According to r²SCAN, TaNbS8 [P422] has a calculated density of 4.689 g/cc, a nearest-neighbor distance averaged over all atoms of 2.239 Å, a unit-cell parameter a of 5.527 Å, a unit-cell parameter c of 6.149 Å and an average nearest-neighbor distance at the 5-coordinate S site of 2.622 Å. At the r²SCAN+rVV10 level, Ti3CrSe8 [P-3m1] shows a calculated density of 5.283 g/cc, a nearest-neighbor distance averaged over all atoms of 2.532 Å, a unit-cell parameter a of 7.039 Å, a unit-cell parameter c of 6.060 Å and an average nearest-neighbor distance at the 6-coordinate Ti site of 2.545 Å.